First-principles data

| Formula | Symmetry | Case | Theory | Remark | Result |
|---|---|---|---|---|---|
| the reaction Ru(dmbd)(CO)3* → Ru(dmbd)(CO)2* + CO* on Ru(10-15) precovered with 11.8 H per nm² | - | 1.69 nm² cell, dmbd: 2,3-dimethylbutadiene | r2SCAN+rVV10//rev-vdW-DF2 | the same calculation in rev-vdW-DF2 missed its lab check on clean surfaces' barriers; the clean surface was searched harder than the layer; it binds differently on the clean surface | change in transition-state energy from the clean surface, with both energies relative to the gas 2.39 eV |
| monoclinic HfO2 | P21/c | Ca on Hf's site next to Si on Hf's site, in its lowest form at each charge | HSE06 hybrid DFT | not checked against measurements | hydrostatic strain-induced shift in formation energy for charge state q = -2 at ΔV/V = -1.5%, with EF at the valence band maximum 183 meV; hydrostatic strain-induced shift in formation energy for charge state q = -2 at ΔV/V = +1.5%, with EF at the valence band maximum -157 meV; change in defect formation energy at -2% biaxial strain in the (001) plane for charge state -2, with the Fermi level at the VBM 236 meV; change in defect formation energy at +2% biaxial strain in the (001) plane for charge state -2, with the Fermi level at the VBM -315 meV; strain-induced shift in formation energy for charge state q = -2 with EF at the valence band maximum, uniaxial stress along [100], ε = -1% 180 meV; strain-induced shift in formation energy for charge state q = -2 with EF at the valence band maximum, uniaxial stress along [100], ε = +1% -187 meV |
| gaseous MoCl3(NCMe)2⁻ | - | quintet, in loosely held pieces, anion of: bis(acetonitrile)trichloromolybdenum | B2GP-PLYP-D3(BJ)//ωB97X-D3(BJ) | a ground state's spin is unsure | spin-state splitting E_triplet − E_quintet (no ZPE) -0.04 eV |
| amorphous In-Ga-Zn oxide (In:Ga:Zn = 1:4:1) | - | Zn atom (bonded to 4 O; 3.83 Å from the defect) at an O vacancy (charge 0; the missing O was bonded to 3 Ga and 1 Zn; nearest metals Ga at 1.4 Å, Ga at 1.8 Å, Ga at 2.4 Å, Zn at 2.5 Å and Ga at 3.7 Å) | r2SCAN meta-GGA | such values missed their lab check; a learned potential made the glass | ⁶⁷Zn C_Q -29.4 MHz; quadrupolar asymmetry 0.63 |
| the reaction Si2Cl6* → 2 SiCl3* on Ni/Si-terminated NiSi(111) precovered with 1.9 Me-amd per nm² | - | 1.54 nm² cell, Me-amd: N,N'-dimethylacetamidinate | optB88-vdW//rev-vdW-DF2 | the same calculation in rev-vdW-DF2 missed its lab check on clean surfaces' barriers; the search may have missed a lower arrangement of the layer; only an estimate, as no saddle converged | transition-state energy relative to the adsorbed reactant 0.68 eV; apparent activation energy relative to the gas-phase reactant -0.25 eV |
| gas-phase dissociation BMe2(acac)⁺ → BMe2⁺ + acac | - | acac: acetylacetonato | ωB97M-V//ωB97X-D3(BJ) | not checked against measurements | fragmentation energy at 0 K 3.52 eV |
| anatase (TiO2) | - | Y substitutional on Ti (Y(Ti)), net spin moment: 1 μB for charge 0, 0 μB for charge -1 | HSE06 hybrid DFT | the same atoms are lower as another defect; such values missed their lab check | effective phonon energy at charge 0, 0/-1 configuration coordinate 35 meV; Franck–Condon shift dFC in charge state -1, from the geometry of charge state 0 1.56 eV; Huang-Rhys parameter for charge state -1, from the relaxed geometry of charge state 0 37; effective phonon energy at charge -1, 0/-1 configuration coordinate 38 meV; FWHM at 0 K of the luminescence from electron capture by a centre of charge 0 0.60 eV |
| ZnSe (F-43m) with N on 1.56% of the Se sites (3.4×10²⁰ cm⁻³) | - | periodic array of neutral dopants, at the undoped r2SCAN lattice, no spin-orbit coupling | TASK on r2SCAN geometries | the same calculation in HSE06 missed its lab check | calculated ΔEg on doping (host-like band edges) -0.102 eV |